First-principles data

Crystal & System & Method & Remark & Result \\
\hline
reaction ring-C6* → chain-C6* on Ni/Si-terminated NiSi(111) & chain-C6: a chain of bare carbon atoms, ring-C6: a ring of bare carbon atoms & harmonic transition-state theory on RPBE//rev-vdW-DF2 & the surface itself rearranges & decadic logarithm of the forward rate coefficient in s⁻¹ at 200 °C -9.2; decadic logarithm of the forward rate coefficient in s⁻¹ at 300 °C -5.0; decadic logarithm of the forward rate coefficient in s⁻¹ at 400 °C -2.2; common logarithm of the rate constant of the back reaction in s⁻¹ at 300 °C 4.3 \\
(CH$_3$)$_3$CNH_ads → (CH$_3$)$_3$CN_ads + H_ads on aluminum-terminated Al$_3$Ta(110) & - & harmonic transition-state theory on rev-vdW-DF2 & this method missed its lab check on barriers & decadic logarithm of the forward rate coefficient in s⁻¹ at 200 °C 2.2; decadic logarithm of the forward rate coefficient in s⁻¹ at 300 °C 4.2; decadic logarithm of the forward rate coefficient in s⁻¹ at 400 °C 5.6; log10 of the reverse rate constant in s⁻¹ at 300 °C, per site at unit coverages 5.8 \\
Si(CH$_3$)$_3$(OH)* fragmentation step giving Si(CH$_3$)$_3$* + OH* on an Ru(0001) slab & - & harmonic transition-state theory on r2SCAN+rVV10//rev-vdW-DF2 & the same calculation in rev-vdW-DF2 missed its lab check on barriers & decadic logarithm of the forward rate coefficient in s⁻¹ at 200 °C 0.0; decadic logarithm of the forward rate coefficient in s⁻¹ at 300 °C 2.1; decadic logarithm of the forward rate coefficient in s⁻¹ at 400 °C 3.5; log10 of the reverse rate constant in s⁻¹ at 300 °C, per site at unit coverages 2.0; log10 of the fraction of gas-phase collisions with the surface that lead to reaction at 300 °C -5.1 \\
Rh(CH3)Cl2(ads) → RhCl2(ads) + CH3(ads) on mixed-terminated (Al/Rh) RhAl(110) & - & harmonic transition-state theory on optB88-vdW//rev-vdW-DF2 & the same calculation in rev-vdW-DF2 missed its lab check on barriers & decadic logarithm of the forward rate coefficient in s⁻¹ at 200 °C 5.4; decadic logarithm of the forward rate coefficient in s⁻¹ at 300 °C 6.6; decadic logarithm of the forward rate coefficient in s⁻¹ at 400 °C 7.5; log10 of the reverse rate constant in s⁻¹ at 300 °C, per site at unit coverages 4.8 \\
the reaction HCl* → Cl* + H* on Si-terminated tetragonal MoSi2(112) precovered with 4.8 Si per nm² & 1.24 nm² cell & harmonic transition-state theory on r2SCAN+rVV10//rev-vdW-DF2 & the same calculation in rev-vdW-DF2 missed its lab check on clean surfaces' barriers & decadic logarithm of the forward rate coefficient in s⁻¹ at 200 °C 10.1; decadic logarithm of the forward rate coefficient in s⁻¹ at 300 °C 10.4; decadic logarithm of the forward rate coefficient in s⁻¹ at 400 °C 10.6; log10 of the fraction of gas-phase collisions with the surface that lead to reaction at 300 °C -0.7 \\
conversion of surface-bound Al(CH$_3$)$_3$Cl and MoOCl$_2$ into surface-bound Al(CH$_3$)$_2$Cl and MoO(CH$_3$)Cl$_2$ on Mo(110) & - & harmonic transition-state theory on rev-vdW-DF2 & this method missed its lab check on barriers; a pose with a barely broken bond is lower; close to its periodic image, so may depend on the cell's size; a lower path, on which other bonds change too, may exist; only an estimate, as no saddle converged & lg(k$_f$/s⁻¹) at 200 °C, site-normalised, unit coverages 9.0; lg(k$_f$/s⁻¹) at 300 °C, site-normalised, unit coverages 9.2; lg(k$_f$/s⁻¹) at 400 °C, site-normalised, unit coverages 9.4 \\
dissociation of adsorbed HCHO into adsorbed HCO and H on Mo/N-terminated β-Mo$_2$N(001) & - & harmonic transition-state theory on r2SCAN+rVV10//rev-vdW-DF2 & the same calculation in rev-vdW-DF2 missed its lab check on barriers & decadic logarithm of the forward rate coefficient in s⁻¹ at 200 °C 9.6; decadic logarithm of the forward rate coefficient in s⁻¹ at 300 °C 10.2; decadic logarithm of the forward rate coefficient in s⁻¹ at 400 °C 10.7; log10 of the reverse rate constant in s⁻¹ at 300 °C, per site at unit coverages 8.2; log10 of the fraction of gas-phase collisions with the surface that lead to reaction at 300 °C 0.0 \\
CHCHCCH* fragmentation step giving CHCHC* + CH* on an Rh(211) slab & - & harmonic transition-state theory on r2SCAN+rVV10//rev-vdW-DF2 & the same calculation in rev-vdW-DF2 missed its lab check on barriers; the slab's lower magnetic state isn't used & decadic logarithm of the forward rate coefficient in s⁻¹ at 200 °C 5.9; decadic logarithm of the forward rate coefficient in s⁻¹ at 300 °C 7.1; decadic logarithm of the forward rate coefficient in s⁻¹ at 400 °C 7.9; log10 of the reverse rate constant in s⁻¹ at 300 °C, per site at unit coverages 0.8 \\
the reaction CN* → C* + N* on Si-terminated ZrSi2(021) (axes c < a < b) & - & harmonic transition-state theory on optB88-vdW//rev-vdW-DF2 & the same calculation in rev-vdW-DF2 missed its lab check on barriers & decadic logarithm of the forward rate coefficient in s⁻¹ at 200 °C -3.5; decadic logarithm of the forward rate coefficient in s⁻¹ at 300 °C -0.8; decadic logarithm of the forward rate coefficient in s⁻¹ at 400 °C 1.2; log10 of the reverse rate constant in s⁻¹ at 300 °C, per site at unit coverages -8.6 \\
on Cu(111), the step SiHOC(CH$_3$)(CHC(CH$_3$)(O))(a) → acac(a) + SiH(a) & acac: acetylacetonate & harmonic transition-state theory on r2SCAN+rVV10//rev-vdW-DF2 & the same calculation in rev-vdW-DF2 missed its lab check on barriers & decadic logarithm of the forward rate coefficient in s⁻¹ at 200 °C 5.8; decadic logarithm of the forward rate coefficient in s⁻¹ at 300 °C 7.0; decadic logarithm of the forward rate coefficient in s⁻¹ at 400 °C 7.9; log10 of the reverse rate constant in s⁻¹ at 300 °C, per site at unit coverages 9.7 \\
the reaction Al(CH3CH(CH2)CH3)Cl* → AlCl* + CH3CH(CH2)CH3* on Al/Ir-terminated IrAl(110) & - & harmonic transition-state theory on rev-vdW-DF2 & this method missed its lab check on barriers & decadic logarithm of the forward rate coefficient in s⁻¹ at 200 °C 6.9; decadic logarithm of the forward rate coefficient in s⁻¹ at 300 °C 7.8; decadic logarithm of the forward rate coefficient in s⁻¹ at 400 °C 8.4; log10 of the reverse rate constant in s⁻¹ at 300 °C, per site at unit coverages 6.0 \\
H$_2$* → 2 H* on Si/Ti-terminated Ti$_5$Si$_3$(0001) & - & harmonic transition-state theory on r2SCAN+rVV10//rev-vdW-DF2 & the same calculation in rev-vdW-DF2 missed its lab check on barriers; run without spin, with rev-vdW-DF2's change with spin added; the program warned about an electronic state; the saddle is mainly another motion than the bond's breaking & decadic logarithm of the forward rate coefficient in s⁻¹ at 200 °C 11.6; decadic logarithm of the forward rate coefficient in s⁻¹ at 300 °C 11.8; decadic logarithm of the forward rate coefficient in s⁻¹ at 400 °C 11.9; log10 of the reverse rate constant in s⁻¹ at 300 °C, per site at unit coverages -9.2; log10 of the fraction of gas-phase collisions with the surface that lead to reaction at 300 °C -0.1 \\
*Al(C$_2$H$_5$)Cl → *Al(C$_2$H$_5$) + *Cl on the Al/Ni-terminated NiAl(110) facet & - & harmonic transition-state theory on r2SCAN+rVV10//rev-vdW-DF2 & the same calculation in rev-vdW-DF2 missed its lab check on barriers; no saddle was found on the path & decadic logarithm of the forward rate coefficient in s⁻¹ at 200 °C 9.5; decadic logarithm of the forward rate coefficient in s⁻¹ at 300 °C 10.2; decadic logarithm of the forward rate coefficient in s⁻¹ at 400 °C 10.7 \\
reaction AlH3(N(CH3)3)* → AlH2(N(CH3)3)* + H* on Al-terminated θ-CuAl2(001) & - & harmonic transition-state theory on rev-vdW-DF2 & this method missed its lab check on barriers & decadic logarithm of the forward rate coefficient in s⁻¹ at 200 °C 7.0; decadic logarithm of the forward rate coefficient in s⁻¹ at 300 °C 8.1; decadic logarithm of the forward rate coefficient in s⁻¹ at 400 °C 8.9; log10 of the reverse rate constant in s⁻¹ at 300 °C, per site at unit coverages 10.0; log10 of the fraction of gas-phase collisions with the surface that lead to reaction at 300 °C 0.0 \\
reaction H$_2$O* + Cl* → HCl* + OH* on the Ir(111) surface & - & harmonic transition-state theory on r2SCAN+rVV10//rev-vdW-DF2 & the same calculation in rev-vdW-DF2 missed its lab check on barriers & lg(k$_f$/s⁻¹) at 200 °C, site-normalised, unit coverages -3.2; lg(k$_f$/s⁻¹) at 300 °C, site-normalised, unit coverages -0.3; lg(k$_f$/s⁻¹) at 400 °C, site-normalised, unit coverages 1.7; log10 of the reverse rate constant in s⁻¹ at 300 °C, per site at unit coverages 11.8 \\
*SiCl$_2$F → *SiCl$_2$ + *F on the Co/Si-terminated CoSi(100) facet & - & harmonic transition-state theory on rev-vdW-DF2 & this method missed its lab check on barriers & decadic logarithm of the forward rate coefficient in s⁻¹ at 200 °C 8.1; decadic logarithm of the forward rate coefficient in s⁻¹ at 300 °C 8.9; decadic logarithm of the forward rate coefficient in s⁻¹ at 400 °C 9.5; log10 of the reverse rate constant in s⁻¹ at 300 °C, per site at unit coverages 12.7 \\
reaction Ni(Me-amd)* + O* → Ni* + CH3NC(CH3)(O)NCH3* on Ni(111) & Me-amd: N,N'-dimethylacetamidinate & harmonic transition-state theory on RPBE//rev-vdW-DF2 & - & lg(k$_f$/s⁻¹) at 200 °C, site-normalised, unit coverages -11.6; lg(k$_f$/s⁻¹) at 300 °C, site-normalised, unit coverages -7.4; lg(k$_f$/s⁻¹) at 400 °C, site-normalised, unit coverages -4.4; log10 of the reverse rate constant in s⁻¹ at 300 °C, per site at unit coverages 7.6 \\
MoO_ads → Mo_ads + O_ads on Mo$_5$Si$_3$(110), Si-terminated & - & harmonic transition-state theory on r2SCAN+rVV10//rev-vdW-DF2 & the same calculation in rev-vdW-DF2 missed its lab check on barriers; the saddle has no imaginary mode on a rigid slab & decadic logarithm of the forward rate coefficient in s⁻¹ at 200 °C 4.8; decadic logarithm of the forward rate coefficient in s⁻¹ at 300 °C 6.1; decadic logarithm of the forward rate coefficient in s⁻¹ at 400 °C 7.0; log10 of the reverse rate constant in s⁻¹ at 300 °C, per site at unit coverages 7.7 \\
elementary step CH$_2$CHCH* → CHCHCH* + H* on the Si-terminated (011) surface of MnP-type RhSi (axes b < a < c) & - & harmonic transition-state theory on r2SCAN+rVV10//rev-vdW-DF2 & the same calculation in rev-vdW-DF2 missed its lab check on barriers & decadic logarithm of the forward rate coefficient in s⁻¹ at 200 °C 6.7; decadic logarithm of the forward rate coefficient in s⁻¹ at 300 °C 7.8; decadic logarithm of the forward rate coefficient in s⁻¹ at 400 °C 8.6; log10 of the reverse rate constant in s⁻¹ at 300 °C, per site at unit coverages 8.5 \\
CH$_3$CH$_2$CH$_3$_ads → CH$_3$CH$_2$CH$_2$_ads + H_ads on silicon-terminated Mo$_3$Si(110) & - & harmonic transition-state theory on r2SCAN+rVV10//rev-vdW-DF2 & the same calculation in rev-vdW-DF2 missed its lab check on barriers; the barrier may be too low, as DFT didn't follow the whole path & decadic logarithm of the forward rate coefficient in s⁻¹ at 200 °C 0.0; decadic logarithm of the forward rate coefficient in s⁻¹ at 300 °C 2.0; decadic logarithm of the forward rate coefficient in s⁻¹ at 400 °C 3.4; log10 of the reverse rate constant in s⁻¹ at 300 °C, per site at unit coverages 4.2; log10 of the fraction of gas-phase collisions with the surface that lead to reaction at 300 °C -10.0 \\
bond scission in CHNH* giving CH* and NH* on C49-TiSi$_2$(021) terminated by Si atoms (lattice constants a < c < b) & - & harmonic transition-state theory on RPBE//rev-vdW-DF2 & - & decadic logarithm of the forward rate coefficient in s⁻¹ at 200 °C 5.0; decadic logarithm of the forward rate coefficient in s⁻¹ at 300 °C 6.4; decadic logarithm of the forward rate coefficient in s⁻¹ at 400 °C 7.4; log10 of the reverse rate constant in s⁻¹ at 300 °C, per site at unit coverages -3.3 \\
reaction cyclo[CCHCCHCH]* → CHCCHCHC* on N-terminated ε-TaN(10-11) & - & harmonic transition-state theory on r2SCAN+rVV10//rev-vdW-DF2 & the same calculation in rev-vdW-DF2 missed its lab check on barriers & decadic logarithm of the forward rate coefficient in s⁻¹ at 200 °C 0.8; decadic logarithm of the forward rate coefficient in s⁻¹ at 300 °C 3.0; decadic logarithm of the forward rate coefficient in s⁻¹ at 400 °C 4.6; common logarithm of the rate constant of the back reaction in s⁻¹ at 300 °C -0.5 \\
reaction Al(acac)* → Al* + acac* on Al-terminated RuAl(100) & acac: acetylacetonate & harmonic transition-state theory on r2SCAN+rVV10//rev-vdW-DF2 & the same calculation in rev-vdW-DF2 missed its lab check on barriers & decadic logarithm of the forward rate coefficient in s⁻¹ at 200 °C 0.1; decadic logarithm of the forward rate coefficient in s⁻¹ at 300 °C 2.7; decadic logarithm of the forward rate coefficient in s⁻¹ at 400 °C 4.5; log10 of the reverse rate constant in s⁻¹ at 300 °C, per site at unit coverages 12.5 \\
the reaction Ru(Me-amd)2* + H* → Ru(Me-amd)* + HMe-amd* on Ru/Si-terminated CsCl-type RuSi(110) & HMe-amd: N,N'-dimethylacetamidine, Me-amd: N,N'-dimethylacetamidinate & harmonic transition-state theory on r2SCAN+rVV10//rev-vdW-DF2 & the same calculation in rev-vdW-DF2 missed its lab check on barriers; the barrier may be far too high, as the path may not begin at the reactant's lowest pose; DFT didn't follow the whole path & lg(k$_f$/s⁻¹) at 200 °C, site-normalised, unit coverages -11.1; lg(k$_f$/s⁻¹) at 300 °C, site-normalised, unit coverages -7.0; lg(k$_f$/s⁻¹) at 400 °C, site-normalised, unit coverages -4.1; log10 of the reverse rate constant in s⁻¹ at 300 °C, per site at unit coverages 0.5 \\
splitting of C$_2$H$_5$* into CH$_3$* and CH$_2$* on the tetragonal WSi$_2$(112) surface with silicon as the outermost layer & - & harmonic transition-state theory on RPBE//rev-vdW-DF2 & - & decadic logarithm of the forward rate coefficient in s⁻¹ at 200 °C -15.4; decadic logarithm of the forward rate coefficient in s⁻¹ at 300 °C -10.5; decadic logarithm of the forward rate coefficient in s⁻¹ at 400 °C -7.0 \\
*CH$_3$ → *CH$_2$ + *H on the N/Ti-terminated TiN(100) facet & - & harmonic transition-state theory on optB88-vdW//rev-vdW-DF2 & the same calculation in rev-vdW-DF2 missed its lab check on barriers; a much lower path may exist & decadic logarithm of the forward rate coefficient in s⁻¹ at 200 °C -10.3; decadic logarithm of the forward rate coefficient in s⁻¹ at 300 °C -6.4; decadic logarithm of the forward rate coefficient in s⁻¹ at 400 °C -3.7; log10 of the reverse rate constant in s⁻¹ at 300 °C, per site at unit coverages 7.5 \\
reaction Ni(CH2CCH2)(Cp)* → Ni(Cp)* + CH2CCH2* on Ni-terminated δ-Ni2Si(100) (axes b < a < c) & - & harmonic transition-state theory on r2SCAN+rVV10//rev-vdW-DF2 & the same calculation in rev-vdW-DF2 missed its lab check on barriers & decadic logarithm of the forward rate coefficient in s⁻¹ at 200 °C 9.7; decadic logarithm of the forward rate coefficient in s⁻¹ at 300 °C 10.3; decadic logarithm of the forward rate coefficient in s⁻¹ at 400 °C 10.7; log10 of the reverse rate constant in s⁻¹ at 300 °C, per site at unit coverages 9.4 \\
the reaction CH3N(C)CHC* → CH3NC* + CHC* on Co(0001) & - & harmonic transition-state theory on RPBE//rev-vdW-DF2 & - & decadic logarithm of the forward rate coefficient in s⁻¹ at 200 °C -0.1; decadic logarithm of the forward rate coefficient in s⁻¹ at 300 °C 2.2; decadic logarithm of the forward rate coefficient in s⁻¹ at 400 °C 3.9; log10 of the reverse rate constant in s⁻¹ at 300 °C, per site at unit coverages -0.7 \\
the reaction CH3CCHC(CH3)O* → CH3C(CH)O* + CH3C* on Al/Co-terminated CoAl(110) & - & harmonic transition-state theory on optB88-vdW//rev-vdW-DF2 & the same calculation in rev-vdW-DF2 missed its lab check on barriers & decadic logarithm of the forward rate coefficient in s⁻¹ at 200 °C 8.9; decadic logarithm of the forward rate coefficient in s⁻¹ at 300 °C 9.7; decadic logarithm of the forward rate coefficient in s⁻¹ at 400 °C 10.3; log10 of the reverse rate constant in s⁻¹ at 300 °C, per site at unit coverages 2.7 \\
CH$_2$CH* decomposition to CH$_2$* + CH* on an Al-terminated γ-TiAl(110) slab & - & harmonic transition-state theory on rev-vdW-DF2 & this method missed its lab check on barriers & decadic logarithm of the forward rate coefficient in s⁻¹ at 200 °C 4.6; decadic logarithm of the forward rate coefficient in s⁻¹ at 300 °C 6.1; decadic logarithm of the forward rate coefficient in s⁻¹ at 400 °C 7.2; log10 of the reverse rate constant in s⁻¹ at 300 °C, per site at unit coverages -1.2 \\